DFT results

Formula	Case	Functional	Isotropic part of the nitrogen-14 hyperfine tensor [MHz]	¹⁴N anisotropic hyperfine constant b (A∥ = a + 2b) [MHz]	Quadrupolar coupling constant CQ for nitrogen-14 [MHz]	Atomic spin population (Voronoi partitioning) [electrons]
beta-Si₃N₄	Si-vacancy pair (Si_N–Vac_N), charge -3, spin 1/2, on the N site with 3 Si at a mean 1.74 Å and the N site with 3 Si at a mean 1.74 Å, about C1 symmetry, nucleus: N with 3 Si at 1.71 to 1.86 Å, 1.86 Å from the atom with the most spin	PBEsol on HSE06 geometries	48.8	2.26	-2.04	0.069